DFT results

Within r2SCAN meta-GGA, Y3GaS6 (space group R3) is found to have a density of 3.75 g/cm³, an energy relative to competing phases of 130 meV atom⁻¹ and a cohesive energy (E_coh) of 5.18 eV/atom. As measured, Co2Ge (hexagonal, P63/mmc) has a density of 8.91 g/cm³. Co2Ge (space group Pnma) was studied in r2SCAN meta-GGA, where its density equals 9.30 g/cm³, its energy relative to competing phases equals 81 meV atom⁻¹, its cohesive energy (E_coh) equals 4.43 eV/atom and its total density of states (TDOS) at EF equals 0.58 per eV per atom. Within r2SCAN+rVV10, Ba4Mg (space group I4/mmm) is found to have a density of 3.46 g/cm³, an energy relative to competing phases of 4 meV atom⁻¹, a cohesive energy (E_coh) of 2.17 eV/atom and a total density of states (TDOS) at EF of 0.79 per eV per atom. MgAl2Te4 (space group I-4) was studied in r2SCAN meta-GGA, where its density equals 4.24 g/cm³, its energy relative to competing phases equals -12 meV atom⁻¹ and its cohesive energy (E_coh) equals 3.28 eV/atom.